DFT results

elemental silicon, Al_{Si}–In_{Si}, charge -1, spin 1/2, about C3v symmetry, nucleus: Si with 4 Si at 2.35 to 2.36 Å, 5.81 Å from the atom with the most spin, mean of 3 alike by HSE06 (remark: the isotropic part lacks core polarization) → Fermi-contact hyperfine coupling a for silicon-29 -9.03 MHz, axial spin-dipolar term b of the ²⁹Si A-tensor (A∥ = a_iso + 2b) -1.57 MHz